DFT results

Calculations on TaMo5 [P2/m] (+2% uniaxial deformation along [100], cell otherwise fixed) with r²SCAN yield a lowest zone-center optical phonon frequency (negative if imaginary) of 157.0 1/cm.